Simulation summary

BiLaCa [I4/mmm, tetragonal]
functional: r²SCAN+rVV10
ε′(633 nm): 8.9
imaginary part of the dielectric function at 633 nm: 6.2

PdAg4Zn15 [P4/mmm]
functional: r²SCAN
interband part of Im ε(ω) at a photon energy of 3 eV: 8.9
interband part of Im ε(ω) at a photon energy of 5 eV: 3.4

Cs3Be2PaO6 [P-3m1]
functional: HSE06
calculated band gap Eg: 4.35 eV

Co2FeSc2 [Immm, orthorhombic]
functional: r²SCAN
elastic stiffness C11: 163 GPa
elastic stiffness C12: 123 GPa
elastic stiffness C13: 68.7 GPa
elastic stiffness C22: 189 GPa
elastic stiffness C23: 63.1 GPa
elastic stiffness C33: 181 GPa

Ga5Ir6Ni [Immm, orthorhombic]
functional: r²SCAN
free-carrier plasma frequency: 3.47 eV
rms band velocity at the Fermi level: 4.46 ×10⁵ m/s
ρ0 × λ: 26.0 ×10⁻¹⁶ Ω m²
ħω_p,min: 3.16 eV
largest principal plasma frequency: 3.89 eV
resistivity–mean free path product along the best axis: 19.5 ×10⁻¹⁶ Ω m²

Nb4C2AsP [P-6m2, hexagonal]
functional: r²SCAN
mean atoms-in-molecules (AIM) charge on Nb: 1.52 e
mean atoms-in-molecules (AIM) charge on C: -1.86 e
mean atoms-in-molecules (AIM) charge on As: -1.11 e
mean atoms-in-molecules (AIM) charge on P: -1.27 e

Zn3PdZr3 [Imm2, orthorhombic]
functional: r²SCAN
atomic volume: 18.1 Å3/atom

TiTa3Ir4 [P4/mmm]
functional: r²SCAN
450 nm reflectance: 56 %
550 nm reflectance: 51 %
633 nm reflectance: 47 %
650 nm reflectance: 46 %

PbCu2Te2O6Cl2 [P21, monoclinic]
functional: r²SCAN
electron DOS mass mde: 5.5 m0
effective density of states for electrons at T = 300 K: 3.2e+20 per cm³
separation between the lowest conduction band and the next one of the same spin: 0.00 eV
hole effective mass mp*: 32 m0
hole DOS effective mass: 11 m0
effective valence band density of states (300 K): 9.5e+20 per cm³

Sc2Sr3O5Te [P4/mmm, tetragonal]
functional: r²SCAN
ab-plane hole mass: 0.46 m0

NdSm3Cu2O8 [P4mm]
functional: r²SCAN
net magnetic moment excluding 4f moments: 0.00 μB per formula unit

Pb4MgTi2WO12 [I4/mmm]
functional: r²SCAN shifted to the HSE06 gap
no(589 nm): 2.61
nc(589 nm): 2.59

Ag5Se2F2 [C2/m, monoclinic]
functional: r²SCAN
principal EFG component Vzz at the Se site: 9.98 ×10²¹ V/m²
(Vxx − Vyy)/Vzz at the Se site: 0.21
principal EFG component Vzz at the F site: 6.69 ×10²¹ V/m²
(Vxx − Vyy)/Vzz at the F site: 0.01

Au3Cu12Ni [P4/mmm, tetragonal]
functional: r²SCAN
smallest copper–copper separation d_min: 2.49 angstrom
NN Ni–Cu separation: 2.49 angstrom
NN Cu–Au separation: 2.62 angstrom

C7H5MnNO5 [P21/c, monoclinic]
functional: r²SCAN+rVV10
principal EFG component Vzz at the N site: -7.46 ×10²¹ V/m²
(Vxx − Vyy)/Vzz at the N site: 0.17
abs(CQ) for N: 3.69 MHz
highest zero-field quadrupole resonance frequency of the N nuclei: 2.92 MHz
principal EFG component Vzz at the Mn site: -2.10 ×10²¹ V/m²
(Vxx − Vyy)/Vzz at the Mn site: 0.41

GaCa5Cl5 [C2/m, monoclinic]
functional: r²SCAN with spin–orbit coupling
valence-band spin splitting Δv: 0.00 meV
valence-band spin-splitting constant: 0.00 eV Å
SOC-induced conduction-band spin splitting: 0.00 meV
linear spin-splitting coefficient of the conduction band: 0.00 eV Å

Fe4Zr4Si7 [I4/mmm, tetragonal]
functional: r²SCAN
remark: metallic, and in good metals electrons carry most of the heat
ratio of bulk modulus to shear modulus: 1.36
longitudinal sound velocity: 7.19 km/s
transverse elastic wave velocity vt: 4.38 km/s
average speed of sound: 4.84 km/s
Debye temperature (ΘD): 593 K
amorphous limit of the lattice thermal conductivity: 1.5 W/mK

Ta2CuLaO7Cl [P4/mmm, tetragonal]
functional: r²SCAN
splitting between the top valence band and the next same-spin band: 0.69 eV

GaAu6Mg5 [Immm, orthorhombic]
functional: r²SCAN
free-carrier plasma frequency: 7.07 eV
rms band velocity at the Fermi level: 11.4 ×10⁵ m/s
ρ0 × λ: 11.6 ×10⁻¹⁶ Ω m²
ħω_p,min: 6.69 eV
largest principal plasma frequency: 7.40 eV
resistivity–mean free path product along the best axis: 10.7 ×10⁻¹⁶ Ω m²

CoFe3 [Imma, orthorhombic]
functional: r²SCAN
450 nm reflectance: 51 %
550 nm reflectance: 53 %
633 nm reflectance: 55 %
650 nm reflectance: 56 %

CH4Co2O7P2 [C2/c, monoclinic]
functional: r²SCAN+rVV10
mean atoms-in-molecules (AIM) basin volume for Co: 9.9 Å^3
mean atoms-in-molecules (AIM) basin volume for H: 4.4 Å^3
mean atoms-in-molecules (AIM) basin volume for C: 12.7 Å^3
mean atoms-in-molecules (AIM) basin volume for P: 3.3 Å^3
mean atoms-in-molecules (AIM) basin volume for O: 14.7 Å^3

InTlF3 [I4/mmm, tetragonal]
functional: HSE06
calculated band gap Eg: 3.65 eV

Ag2Rh2Ba7 [P-1, triclinic]
functional: r²SCAN
Ba 5d partial density of states at the Fermi level per eV per Ba atom: 0.60
Rh 4d partial density of states at the Fermi level per eV per Rh atom: 0.14
Ag 4d partial density of states at the Fermi level per eV per Ag atom: 0.018

Rb4AtBr3 [Cmmm, orthorhombic]
functional: r²SCAN+rVV10
heat of formation: -1.85 eV/atom